Computed values

Task: estimate the r²SCAN result for a (111) film of CmPd3 (about 7 Å thick, with Hf for the outermost Cm).
Answer: computed band gap 0.00 eV